Computed values

Calculations on PO2F [P21] with r2SCAN+rVV10 yield a shear modulus of 19 GPa and a Young's modulus of 45 GPa.
With DFT (r2SCAN), we obtain for TaMn3Pd12 [P4/mmm] a shear modulus of 71 GPa and a Young's modulus of 187 GPa.
With r2SCAN+U, we obtain for Mn2O2(SO4) [R3m] a shear modulus of 15 GPa and a Young's modulus of 42 GPa.
Calculations on Sr2IrO3 [Immm] with DFT (r2SCAN) yield a shear modulus of 68 GPa and a Young's modulus of 172 GPa.